| crystal | system | theory | remark | core-level Al 2p3/2 binding-energy shift (relative to the substrate's own line) [eV] |
|---|---|---|---|---|
| AlN(0001) slab with three F adatoms per four first-layer Al atoms | surface Al atom (bonded to 3 N and F; 1.8 Å below the adsorbate-free surface's top heavy atom) beside intact adsorbed InMe3, coverage 1.00 per nm² | HSE06 ΔSCF on r2SCAN+rVV10 geometries | its lab check passed, but had no case like this; the slab has an unscreened polarization field; partly dissociated, with a bond stretched by over 18%; the slab's own field lowers the top's lines by roughly 0.55 eV against the substrate's; at best metastable, as a reacted form is lower; a bond of the surface opens | 0.92 |
| hydroxylated α-Al2O3(0001), with 15.3 bridging OH per nm² | Al atom (bonded to 3 Cl, and to 3 O of the surface) of intact adsorbed Al2Cl6, coverage 0.73 per nm² | PBEsol ΔSCF on r2SCAN+rVV10 geometries | its lab check passed, but had no case like this; partly dissociated, with a bond stretched by over 18% | 1.48 |